Simulation summary

Compound; Symmetry; Functional; Remark; net spin moment [μ_B/atom]
Fe2AuCo2NiGa2; P-4m2; DFT-r2SCAN; doubtful: it relaxed to a cell whose proportions differ from the given one's by over 8%; 1.21